Computed values

Compound  Symmetry  Theory  Optical dielectric constant (real part, 633 nm)  Imaginary part of the relative permittivity at 633 nm
tetragonal WPd2Pt  P4mm, No. 99  r2SCAN  -5.4  26
CrMnRuSn  F-43m  r2SCAN  8.3  19
LiPt7  Fm-3m  r2SCAN  -24  20
MgTi6S12  C2/m  r2SCAN  6.8  11
tetragonal CaGaSn2  I4/mmm, No. 139  r2SCAN  -16  41
NiIr3  P4/mmm  r2SCAN  -24  35
tetragonal La2H5  I4_1/amd, No. 141  r2SCAN  2.2  3.4
Ni6Zn5In  Immm  r2SCAN  -8.7  13